DFT results

r2SCAN predicts that NbSe₂ (space group P6₃/mmc, #194) (remark: doubtful: the cell's symmetry or starting geometry may have kept it from a lower structure) has a density of states within about 0.4 eV of the Fermi level of 0.609 states/eV per atom. PBEsol predicts that a (101̄0) slab of CaLa₂Te₃ (about 12 Å thick ({211} on the underlying cubic axes), with Lu for the outermost La) has a density of states within about 0.2 eV of the Fermi level of 0.681 states/eV per atom. r2SCAN predicts that a neutral vacant titanium site (VTi) in Al₅TiW₂ (space group P4/mmm, #123) (32-atom cell) has a mean outward shift of the defect site's first shell of neighbours of -0.053 Å and a largest shift of a host atom of 0.057 Å. r2SCAN predicts that a neutral vacant tungsten site (VW) in Fe₉HfW₂ (space group R3̄m, #166) (36-atom cell) has a density of states within about 0.4 eV of the Fermi level of 0.669 states/eV per atom, a spin polarisation near the Fermi level of 0.24 %, a net spin moment of the cell of 59.31 μB and a largest spin moment on one atom of 2.587 μB. LDA predicts that AsLa₂Te (space group P4/mmm, #123) has a density of states within about 0.4 eV of the Fermi level of 0.499 states/eV per atom. OFR2 gives a substitutional niobium impurity at the vanadium site (Nb_V) in L12 Ir₃V (1 in 8) (remark: doubtful: it includes the strain energy of another functional's geometry) a substitution energy of -0.39 eV. PET-OMAD-S (machine-learned potential) predicts that Cu2Ga4S6IBr (space group P1) has a volume of 21.5 Å³ per atom. r2SCAN gives a neutral strontium interstitial (Srᵢ) in Rh₂Sr₃Zn (space group R3̄c, #167) (24-atom cell, from the pure elements) a formation energy of 1.63 eV. GAM predicts that a (112̄0) slab of Al₄Co₂PtRu (about 8 Å thick ({110} on the underlying cubic axes), with Ga for the outermost Al) has a work function of 4.64 eV. PBEsol gives CuMnZrS4 (space group Imma) a density of states within about 0.4 eV of the Fermi level of 0.475 states/eV per atom, a spin polarisation near the Fermi level of -3.94 % and a largest spin moment on one atom of 3.013 μB. HSE06 predicts that the (11-20) surface of SrCaZn2Si2 (space group P-3m1) (10.5 Å film) has a computed band gap of 0.29 eV. HSE06 gives Pd₂TaZn (110) (space group P4/mmm, #123) (8.0 Å film) a work function of 4.40 eV. r2SCAN gives a substitutional sulfur impurity at the nitrogen site (S_N) (next to 2 Ti and 4 V) in N₄Ti₃V₃Zr₂ (space group Pm, #6) (1 in 8) a lattice constant a of 5.270 Å, a lattice constant b of 3.033 Å, a lattice constant c of 9.680 Å, a mean distance from the doped site to its 6 nearest neighbours of 2.261 Å and a change in volume per atom of 3.549 %. PBEsol gives CO₃Sr (110) (space group Ama2, #40) (5.4 Å film) an electron affinity of 2.05 eV. PET-OMat-S (machine-learned potential) gives La substituting for Ba in BaCd2 (space group Imma) (1 in 8) a substitution energy of 0.17 eV. PBEsol gives Ir₅RhTi₂ (space group I4/mmm, #139) a density of states within about 0.4 eV of the Fermi level of 0.755 states/eV per atom and an energy of mixing from TiIr3 and TiRh3 in the Pm-3m structure of -1.588 meV/atom. r2SCAN predicts that neutral antisite zirconium on the silver sublattice (ZrAg) in AgAu₆Zr (space group C2/m, #12) (32-atom cell) has a density of states within about 0.4 eV of the Fermi level of 0.415 states/eV per atom. r2SCAN predicts that a substitutional gallium impurity at the silicon site (GaSi) in As₄GeSiZn₂ (space group I4̄2m, #121) (1 in 4) has a substitution energy of -0.27 eV. r2SCAN predicts that CuTe₂Ti₆ (101̄0) (space group P6̄2m, #189) (12.2 Å film) has a density of states within about 0.2 eV of the Fermi level of 1.350 states/eV per atom. HSE06 predicts that Ca₄Ir₄La₃YZn₄ (space group C2, #5) has a density of states within about 0.4 eV of the Fermi level of 0.526 states/eV per atom and an energy of mixing from CaLaIrZn and CaYIrZn in the Amm2 structure of 1.284 meV/atom. optB88-vdW gives a substitutional chlorine impurity at the sulfur site (ClS) in 2H-NbS₂ (1 in 16) (remark: doubtful: it includes the strain energy of another functional's geometry) a substitution energy of -0.78 eV. LDA (VWN) gives PdRh₂Ru (110) (space group P4/mmm, #123) (7.6 Å film) a density of states within about 0.2 eV of the Fermi level of 1.331 states/eV per atom. r2SCAN gives HfSi₄Ti (110) (space group F222, #22) (6.3 Å film) (remark: doubtful: it includes the strain energy of another functional's geometry) a surface energy of 2.19 J/m². LDA gives a neutral vacant oxygen site (VO) (site 1 of 2) in C₄O₃Zr₈ (space group C2/m, #12) (30-atom cell, from the pure elements) (remark: doubtful: it includes the strain energy of another functional's geometry) a formation energy of 5.61 eV. r2SCAN gives La3LuTe2SeS (space group Pm) a transverse speed of sound in a polycrystal of 2.205 km/s and an elastic Debye temperature of 238.7 K. PBEsol predicts that MoTa (110) (space group I4/mmm, #139) (11.2 Å film) has a density of states within about 0.2 eV of the Fermi level of 1.059 states/eV per atom. PBEsol predicts that P substituting for S in K2CuVS4 (space group Fddd) (1 in 16) has a substitution energy of 2.29 eV. optB88-vdW gives a neutral hydrogen interstitial (Hᵢ) in AgMg₅Sn₄ (space group P4/mmm, #123) (40-atom cell) a density of states within about 0.4 eV of the Fermi level of 0.396 states/eV per atom. LDA gives CaSn₂Te₃ (112̄0) (space group P3̄m1, #164) (11.1 Å film) an ionization potential of 4.52 eV. LAK predicts that a substitutional beryllium impurity at the cobalt site (BeCo) in cubic Laves phase Co₂Ti (25% Be) has a density of states within about 0.4 eV of the Fermi level of 0.910 states/eV per atom. SG4 gives a substitutional scandium impurity at the hafnium site (ScHf) in C₃HfNbW (space group P3m1, #156) (1 in 4) a density of states within about 0.4 eV of the Fermi level of 0.282 states/eV per atom. PBEsol predicts that Cd₂Cu₉Pr (100) (space group P4/mbm, #127) (8.3 Å film) has a mean distance to the nearest neighbour of 2.530 Å, a distance between the film's outermost nuclei of 7.130 Å and a shortest distance between two atoms of 2.388 Å.